Pt3PdGeSi3 (space group Pm)
functional: PET-OMat-S (machine-learned potential)
heat of formation: -0.59 eV/atom

Ag2InGaS4 (space group I-4), -1.6% uniaxial strain along [001]
functional: PBE+D3(BJ)
volume per atom: 22.8 Å³/atom

AuCu9In2 (space group Cmmm), at 6 GPa
functional: GGA-PBE
lattice constant a: 5.371 Å
length of lattice vector b: 16.05 Å
lattice parameter c: 3.768 Å
mass per unit volume: 10.21 g/cm3
mean NN distance: 2.653 Å

gahnite (zinc aluminate)
functional: PBE0@PBE
calculated band gap: 6.70 eV

InBSb2 (space group R3m)
functional: r²SCAN+D3(BJ)
DOS near EF (about ±0.2 eV): 0.144 states/eV per atom

calcium silver germanide (CaAgGe) (space group P-62m), (0001) in-plane biaxial strain of +1.5%
functional: rSCAN
calculated band gap: 0.00 eV

WZrS3Se (space group P3m1)
functional: PBE+D3(BJ)
remark: doubtful
DOS near EF (about ±0.2 eV): 0.236 states/eV per atom

MoP2 (space group P63/mmc)
functional: PET-OMAD-S (machine-learned potential)
volume per atom: 15.9 Å³/atom

calcium indium zirconium oxide (CaIn2ZrO6) (space group R32)
functional: GGA-PBE
volume per atom: 13.5 Å³/atom

1T-HfSe2 (space group P-3m1), -0.5% biaxial strain in the (0001) plane
functional: PBE+D3(BJ)
lowest zone-center optical phonon frequency (negative if imaginary): 93.98 cm^-1

NaHTeO4 (space group P2_1/c), constrained to the NaHSeO4 lattice
functional: r²SCAN
mean NN distance: 1.617 Å
⟨d⟩ from the Te site to its 4 NNs: 1.828 Å

intermetallic PtCuNi (space group F-43m)
functional: GGA-PBE
volume per atom: 14.9 Å³/atom

zirconium copper germanide (Zr3Cu4Ge2) (space group P-62m), [1-100] axis strained uniaxially by +2%
functional: GGA-PBEsol
DOS near EF (about ±0.2 eV): 0.388 states/eV per atom
strain energy per atom: 2.968 meV atom⁻¹
σ (uniaxial, tension positive): 3.106 GPa

MgAu2Al (space group P63/mmc), -3% uniaxial strain along [0001], other dimensions held
functional: GGA-PBE
σ (uniaxial, tension positive): -5.723 GPa

strontium iridium nickel oxide (Sr2IrNiO6) (space group I4/m)
functional: r²SCAN
magnetic moment per atom: 0.00 Bohr magnetons per atom

ordered SnS1.25Se0.75 (space group Cm), -1.5% (001) biaxial strain, out-of-plane dimension fixed
functional: GGA-PBE
remark: doubtful
directionally averaged hole effective mass (harmonic mean): 0.680 m_0